DFT results

Calculations on infinite-layer FeSrO₂ with r2SCAN+U yield a field gradient Vzz (Sr) of -4.03 ×10²¹ V/m², a field gradient's asymmetry (Sr) of 0.00, a quadrupole coupling size (Sr) of 29.7 MHz, a highest NQR line (Sr) of 4.96 MHz, a field gradient Vzz (Fe) of 3.92 ×10²¹ V/m² and a field gradient's asymmetry (Fe) of 0.00. With DFT (r2SCAN), we obtain for Ga₁₂CoY₄ (Im3̄m, No. 229) a field gradient Vzz (Y) of 3.58 ×10²¹ V/m², a field gradient's asymmetry (Y) of 0.00 and a field gradient Vzz (Co) of 0.00 ×10²¹ V/m². Calculations on Ba₄AsI₂Cl (P2/m, No. 10) with r2SCAN+rVV10 yield a field gradient Vzz (As) of -2.17 ×10²¹ V/m², a field gradient's asymmetry (As) of 0.09, a quadrupole coupling size (As) of 16.3 MHz, a highest NQR line (As) of 8.15 MHz, a field gradient Vzz (Cl) of -0.89 ×10²¹ V/m² and a field gradient's asymmetry (Cl) of 0.45. Calculations on Al₃PdZr₂ (R3̄m, No. 166) with DFT (r2SCAN) yield a field gradient Vzz (Zr) of 1.20 ×10²¹ V/m², a field gradient's asymmetry (Zr) of 0.00, a quadrupole coupling size (Zr) of 5.10 MHz, a highest NQR line (Zr) of 1.53 MHz, a field gradient Vzz (Pd) of 3.65 ×10²¹ V/m² and a field gradient's asymmetry (Pd) of 0.00. Calculations on Ba3Pd2Ge4 (C2/m) with DFT (r2SCAN) yield a field gradient Vzz (Pd) of 8.54 ×10²¹ V/m², a field gradient's asymmetry (Pd) of 0.90, a quadrupole coupling size (Pd) of 136 MHz and a highest NQR line (Pd) of 36.7 MHz. With DFT (r2SCAN), we obtain for RhCeGe (Pnma, No. 62) a field gradient Vzz (Rh) of -2.13 ×10²¹ V/m², a field gradient's asymmetry (Rh) of 0.80, a field gradient Vzz (Ge) of -4.81 ×10²¹ V/m², a field gradient's asymmetry (Ge) of 0.77, a quadrupole coupling size (Ge) of 22.8 MHz and a highest NQR line (Ge) of 3.61 MHz. With DFT (r2SCAN), we obtain for Ga₅CuMg₄ (I4, No. 79) a field gradient Vzz (Mg) of -1.04 ×10²¹ V/m², a field gradient's asymmetry (Mg) of 0.96, a quadrupole coupling size (Mg) of 5.03 MHz, a highest NQR line (Mg) of 1.34 MHz, a field gradient Vzz (Cu) of -3.58 ×10²¹ V/m² and a field gradient's asymmetry (Cu) of 0.00. Calculations on SnFr₂S₄ (C2/m, No. 12) with r2SCAN+rVV10 yield a field gradient Vzz (Sn) of -17.2 ×10²¹ V/m² and a field gradient's asymmetry (Sn) of 0.34.